1. normal O site near the interface of an amorphous SiO2 film on amorphous InGaZnO4, 3.1 Å into the amorphous InGaZnO4 from interface 2, total charge +1, reaction: O-H → H on another O, sought towards the channel's middle: HISS (remark: one path at one site in one model; not checked against measurements) reverse barrier 0.15 eV
2. bare Si(100)-p(2×2) buckled-dimer surface, etch step (*Si)2(*SiCl)SiCl → (*Si)2SiCl2 + *Si (Cl moving from its neighbour; once the site has reacted with 1 Cl2), 1.18 nm² surface cell: r2SCAN+rVV10 (remark: this method missed its lab check on barriers; the product is barely a minimum) reverse barrier 0.00 eV
3. otherwise H-covered Si(110), reaction Ge2H6(g) → GeH3* + GeH3* (dissociative adsorption) at two bonded surface atoms (bare Ge and bare Ge), 1.25 nm² cell: HSE06-D3(BJ)//r2SCAN+rVV10 with a ωB97M-V cluster correction (remark: r2SCAN+rVV10 missed its lab check on barriers; other bonds change too; the product isn't quite the equation's) reverse barrier 1.10 eV
4. Cl-terminated rutile TiO2(110) with terminal and bridging chlorine coverages of 2.6 and 2.6 nm⁻², respectively, etch step *TiCl2 + *O + HF(g) + H2O(g) → *TiCl2-F + *O-H + H2O(g) (HF splitting its H-F bond over TiCl2 and O, with H2O as the proton's relay), site with one Ti initially coordinated to four O (1.83, 1.84, 1.96, 2.01 Å) and two Cl (2.47, 2.50 Å), 1.15 nm² surface cell: HSE06-D3(BJ)//r2SCAN+rVV10 (remark: not checked against measurements; a barrierless path may exist; a higher saddle may lie on the way; includes the strain of a crowded layer; other bonds change too; sensitive to the slab's thickness; the barrier may be largely the molecule's release from another site; the product isn't quite the equation's; the saddle covers only a later part of the step; the saddle covers only part of the step) reverse barrier (from the adsorbed products) 0.30 eV
5. silicon dangling bond with two Si neighbors and one O neighbor, near the interface between Si(001) and Al2O3, 0.6 Å into the Si from interface 1, the upper (001) face of Si against Al2O3, total charge 0, reaction: Si• + H2O → Si-OH + H: HSE06 (remark: one path at one site in one model; the released atom ends up bonded, not free; an end point may not be fully relaxed; more than one step, with one saddle converged; not checked against measurements) reverse barrier 0.75 eV
6. β-Si3N4 (0001) slab with 6.0 surface NH2 and 6.0 surface NH per square nanometer, etch step (*N)SiF3 + NH3(g) → *NH + SiF3(NH2)(g) (NH3 breaking the last Si-N back bond; once the site has reacted with 2 HF), 1.50 nm² surface cell: rev-vdW-DF2//r2SCAN+rVV10 (remark: r2SCAN+rVV10 missed its lab check on barriers; a higher saddle may lie on the way; the by-product is still bonded; the saddle covers only a later part of the step; the saddle covers only part of the step) reverse barrier (from the adsorbed products) 0.65 eV
7. Si dangling orbital (•Si≡Ge2O) in the near-interface region of HfO2/SiO2 on (001)-oriented Si0.75Ge0.25 strained to the Si lattice, 0.4 Å into the Si0.75Ge0.25 from interface 4, the lower (001) face of Si0.75Ge0.25 against SiO2, total charge -1, reaction: Si-H → bare Si + H in a nearby bond: r2SCAN (remark: one path at one site in one model; the bonds that change differ from those named; the same calculation in HSE06 missed its lab check) reverse barrier 0.64 eV
8. a Si dangling bond (backed by two O and one Si) near the interface of SiO2 on Si0.75Ge0.25(110) strained to Si, 1.4 Å into the amorphous SiO2 from interface 1, total charge +1, reaction: Si-H → bare Si + H in a nearby bond: HISS (remark: one path at one site in one model; the same calculation in HSE06 missed its lab check) reverse barrier 0.60 eV
9. N3≡Ga• dangling bond near the SiO2/GaN polar-face interfaces, 0.7 Å into the GaN from interface 1, the Ga face, (0001), of GaN against SiO2, total charge 0, reaction: Ga-H + HF → Ga-F + H2: HSE06 (remark: one path at one site in one model; the H2 is bound to the site; an end point may not be fully relaxed; more than one step, with one saddle converged; the path dips below its end; not checked against measurements) reverse barrier 0.88 eV
10. a Si dangling bond (backed by three Si) near the interface of HfO2/SiO2 on Si(001) (model 2), 0.6 Å into the Si from interface 1, the upper (001) face of Si against SiO2, total charge 0, reaction: Si• + H2 → Si-H + H: r2SCAN (remark: one path at one site in one model; the end is hardly a minimum; the products have a lower arrangement; the same calculation in HSE06 missed its lab check) reverse barrier 0.01 eV, reaction energy (final less initial state) 1.16 eV
11. regular O site near the interface of a-Al2O3 deposited on bixbyite In2O3(001), 5.1 Å into the amorphous Al2O3 from interface 2, total charge +1, reaction: O-H → H on another O, sought towards the channel's middle: HISS (remark: one path at one site in one model; not checked against measurements) reverse barrier 0.42 eV
12. InF3(01-12), ligand transfer F* + AlCl(CH3)2 → Cl* + AlF(CH3)2, which hands Cl to a top In atom (originally bonded to 6 F), 1.17 nm² surface cell: RPBE//r2SCAN+rVV10 (remark: r2SCAN+rVV10 missed its lab check on barriers; a higher saddle may lie on the way; a lower path may exist; other bonds change too; the barrier may be largely the molecule's release from another site; the saddle may be that of another motion) reverse barrier (from the adsorbed products) 1.80 eV, overall barrier (largest rise from any state to a later one, desorption included) 1.47 eV
13. near-interface N dangling bond with three Ga back bonds for Si3N4 on polar-oriented Al0.25Ga0.75N, 0.9 Å into the Al0.25Ga0.75N from interface 2, the N face, (000-1), of Al0.25Ga0.75N against Si3N4, total charge 0, reaction: N• + H2 → N-H + H: HSE06 (remark: one path at one site in one model; the released atom ends up bonded, not free; not checked against measurements) reverse barrier 1.18 eV
14. a Ga dangling bond (backed by two As and one O) near the interface of Al2O3 on cation-terminated In0.5Ga0.5As(001), 0.5 Å into the In0.5Ga0.5As from interface 2, the lower cation-terminated (001) face of In0.5Ga0.5As against Al2O3, total charge 0, reaction: Ga• + H2O → Ga-OH + H: r2SCAN+rVV10 (remark: one path at one site in one model; the released atom ends up bonded, not free; the products have a lower arrangement; not checked against measurements) reverse barrier 0.25 eV
15. a Ga dangling bond (backed by three N) near the interface of SiO2 on the polar faces of Al0.25Ga0.75N, 0.6 Å into the Al0.25Ga0.75N from interface 1, the metal face, (0001), of Al0.25Ga0.75N against SiO2, total charge +1, reaction: Ga-H + H on an anion → bare Ga + H2: r2SCAN (remark: one path at one site in one model; not checked against measurements) reverse barrier 0.21 eV
16. an O vacancy near the interface of amorphous Al2O3 on amorphous SiO2, 0.5 Å into the amorphous SiO2 from interface 1, total charge +1, reaction: H in the O vacancy → the vacancy + H on a nearby anion: HISS (remark: one path at one site in one model; more than one step, with one saddle converged; the products have a lower arrangement; not checked against measurements) reverse barrier 0.47 eV
17. oxygen vacancy near the a-HfO2/a-InGaZnO4 interface, 6.7 Å into the amorphous InGaZnO4 from interface 2, total charge 0, reaction: the O vacancy + H2 → 2 H on its cations: r2SCAN (remark: one path at one site in one model; may include a change elsewhere in the stack; the products have a lower arrangement; not checked against measurements) reverse barrier 1.13 eV
18. 5-fold site on the ScF3(100) surface, ligand transfer F* + BCl3 → Cl* + BFCl2, which hands Cl to a top Sc atom (originally bonded to 5 F), 1.62 nm² surface cell: rev-vdW-DF2//r2SCAN+rVV10 (remark: r2SCAN+rVV10 missed its lab check on barriers; a higher saddle may lie on the way; a lower path may exist; the saddle covers only part of the step) reverse barrier (from the adsorbed products) 0.71 eV
19. regular Hf-O bond near the interface of HfO2 on Si(001), 1.7 Å into the amorphous HfO2 from interface 1, the upper (001) face of Si against HfO2, total charge 0, reaction: among the atoms of Hf-O + H2, a step that breaks Si-O and H-H and forms Si-H, O-Hf and O-H: HISS (remark: one path at one site in one model; a more direct path may be much lower; an end point may not be fully relaxed; more than one step, with one saddle converged; not checked against measurements) reverse barrier 1.14 eV
20. oxygen vacancy near the a-HfO2/a-InGa3Zn2O8 interface, 0.7 Å into the amorphous InGa3Zn2O8 from interface 2, total charge +1, reaction: H in the O vacancy → the vacancy + H on a nearby anion: HISS (remark: one path at one site in one model; may include a change elsewhere in the stack; the products have a lower arrangement; not checked against measurements) reverse barrier 0.28 eV, reaction energy (final less initial state) 1.03 eV
21. Ga dangling bond back-bonded to three N atoms near the Al2O3/Al0.25Ga0.75N(0001) interface, 0.9 Å into the Al0.25Ga0.75N from interface 1, the Ga face, (0001), of Al0.25Ga0.75N against Al2O3, total charge 0, reaction: Ga-H + HF → Ga-F + H2: HISS (remark: one path at one site in one model; an end point may not be fully relaxed; the products have a lower arrangement; not checked against measurements) reverse barrier 0.91 eV, reaction energy (final less initial state) -0.58 eV
22. Nb(110) with 3.3×10¹⁴ F/cm² on its terrace, etch step *NbOF + *F → NbOF2(g) (the Nb is an adatom, and takes F from the terrace), 1.23 nm² surface cell: RPBE//r2SCAN+rVV10 (remark: not checked against measurements; a higher saddle may lie on the way; its electronic state is in doubt; the product is barely a minimum) reverse barrier (from the adsorbed products) 0.04 eV
23. oxygen vacancy near the a-La2O3/a-SiO2 interface, 1.8 Å into the amorphous La2O3 from interface 1, total charge 0, reaction: the O vacancy + H2 → 2 H on its cations: RPBE (remark: one path at one site in one model; the products have a lower arrangement; a lower spin state wasn't relaxed; not checked against measurements) reverse barrier 2.41 eV, reaction energy (final less initial state) -2.15 eV
24. oxygen vacancy near the a-Al2O3/a-InGaZn4O7 interface, 2.6 Å into the amorphous InGaZn4O7 from interface 2, total charge +1, reaction: H in the O vacancy → the vacancy + H on a nearby anion: HSE06 (remark: one path at one site in one model; the products have a lower arrangement; not checked against measurements) reverse barrier 0.49 eV, reaction energy (final less initial state) 1.07 eV